First-principles data

We ran DD-r2SCAN on the point defect Se_C in 4H-carborundum (most stable configuration of each charge state) (remark: not checked against measurements) and found that its relaxation volume for q = +2, E_F at the VBM is 13.0 Å^3, its V_rel (q = +2, E_F = CBM) is 14.0 Å^3, its strain derivative of the defect formation energy, dE_f/dε, for biaxial tension in the (001) plane, q = +2, E_F at the VBM is -423 meV/% and its slope of defect formation energy vs. tensile strain, uniaxial stress along [100], charge +2, Fermi level at the valence band edge is -169 meV/%.